Computed values

4H-SiC, Mg–As complex (MgSi–AsSi), most stable geometry for each charge state | DD-r2SCAN (remark: not checked against measurements) | lowest eigenvalue of the elastic dipole tensor in charge state -1, with the Fermi level at the VBM (positive for lattice expansion): 12.8 eV | elastic dipole P_mid (intermediate eigenvalue, positive for outward expansion of the crystal), charge -1, E_F = VBM: 13.3 eV | maximum eigenvalue of the elastic dipole tensor P_ij for q = -1 and E_F = E_VBM (positive = expansive): 15.3 eV
α-Al2O3, H–Ga complex (H_i–Ga_Al), most stable geometry for each charge state | r2SCAN (remark: not checked against measurements) | lowest eigenvalue of the elastic dipole tensor in charge state -1, with the Fermi level at the VBM (positive for lattice expansion): -2.6 eV | elastic dipole P_mid (intermediate eigenvalue, positive for outward expansion of the crystal), charge -1, E_F = VBM: 21.0 eV | maximum eigenvalue of the elastic dipole tensor P_ij for q = -1 and E_F = E_VBM (positive = expansive): 21.0 eV
m-HfO2, Ta–Al complex (TaHf–AlHf), most stable geometry for each charge state | r2SCAN (remark: the pair may not be bound; the supercell may bias an open shell's anisotropy; not checked against measurements) | lowest eigenvalue of the elastic dipole tensor in charge state -2, with the Fermi level at the VBM (positive for lattice expansion): -16.6 eV | elastic dipole P_mid (intermediate eigenvalue, positive for outward expansion of the crystal), charge -2, E_F = VBM: -1.4 eV | maximum eigenvalue of the elastic dipole tensor P_ij for q = -2 and E_F = E_VBM (positive = expansive): 2.9 eV
wurtzite GaN, O–Cd complex (ON–CdGa), most stable geometry for each charge state | HSE06 (remark: not checked against measurements) | algebraically smallest eigenvalue of P_ij, the elastic dipole tensor, in the 0 charge state (positive if the crystal expands): 9.6 eV | P_2 (q = 0), elastic dipole tensor eigenvalue with P_1 ≤ P_2 ≤ P_3 (positive for expansion): 10.0 eV | elastic dipole tensor, max. principal value (q = 0, > 0 for expansion): 10.3 eV
alpha-quartz SiO2 (P3221), Mg–Mg complex (MgSi–MgSi), most stable geometry for each charge state | HSE06 (remark: depends on the cell's size; not checked against measurements) | algebraically smallest eigenvalue of P_ij, the elastic dipole tensor, in the 0 charge state (positive if the crystal expands): -1.8 eV | P_2 (q = 0), elastic dipole tensor eigenvalue with P_1 ≤ P_2 ≤ P_3 (positive for expansion): 2.7 eV | elastic dipole tensor, max. principal value (q = 0, > 0 for expansion): 11.8 eV
diamond cubic Si, Cr–In complex (Cr_i–In_Si), most stable geometry for each charge state | r2SCAN | algebraically smallest eigenvalue of P_ij, the elastic dipole tensor, in the 0 charge state (positive if the crystal expands): 9.9 eV | P_2 (q = 0), elastic dipole tensor eigenvalue with P_1 ≤ P_2 ≤ P_3 (positive for expansion): 9.9 eV | elastic dipole tensor, max. principal value (q = 0, > 0 for expansion): 12.6 eV